4H-silicon carbide in P63mc, hexagonal, Mo in an interstitial position (Mo_i), 4H polytype, charge 0, atom: Si with 4 C at 1.79 to 1.88 Å, 4.0 Å from the defect by r2SCAN => Bader charge of Si (ground state) 2.78 e, change in the Bader charge of Si (from the perfect crystal) 0.04 e
isolated neutral Cl–Rh diatomic system, lowest-lying state found, central collision (b = 0), energy in the centre-of-mass frame by scalar-relativistic MP2 (remark: not checked against measurements) => distance of closest approach (at 1000 eV) 0.557 Å, distance of closest approach (at 3000 eV) 0.3815 Å